First-principles data

- orthorhombic ordered Ba₀.₅Ca₀.₅Ga₂ (#71): r²SCAN elastic constant C11 98.9 GPa, elastic constant C12 34.3 GPa, elastic constant C13 18.1 GPa, elastic constant C22 111 GPa, elastic constant C23 18.1 GPa, elastic constant C33 73.8 GPa
- rhombohedral Zr₂SbS (#160): r²SCAN ρλ product along the least favorable axis 13.5 ×10⁻¹⁶ Ω m²